Calculated properties

orthorhombic Mg₃ZnTe₄ (Cmmm), under uniaxial strain of +3% in the [001] direction, other dimensions fixed
functional: r2SCAN meta-GGA
mean nearest-neighbour (NN) spacing: 2.826 angstrom
min. Te–1NN distance: 2.662 angstrom
longest center-to-vertex distance in the Te coordination polyhedron: 3.172 angstrom